Simulation summary

[r2SCAN meta-GGA] Sc6Au5 in Immm, (0 1 1)-oriented surface: surface energy σ = 1.27 J m-2
[r2SCAN meta-GGA] Mg3Bi2 in Ia-3, (1 1 0)-oriented surface: surface energy σ = 0.44 J m-2
[r2SCAN meta-GGA] Y2B5 in P21/c, (1 1 1)-oriented surface: surface energy σ = 1.60 J m-2
[r2SCAN+rVV10] ordered AlSb0.75As0.25 in P-43m, (1 1 0)-oriented surface: surface energy σ = 0.78 J m-2
[r2SCAN meta-GGA] CuGaSi2P4 in I-4, (1 2 1)-oriented surface: surface energy σ = 1.12 J m-2
[r2SCAN meta-GGA] Fe3CoSi4 in P1, (011) surface: surface energy σ = 2.26 J m-2
[r2SCAN meta-GGA] Cs2LiTaO4 in Pca21, (012) surface (remark: may be polar): surface energy σ = 0.32 J m-2
[r2SCAN+rVV10] NdHf3S6 in C2/m, (1 0 -1)-oriented surface: surface energy σ = 0.70 J m-2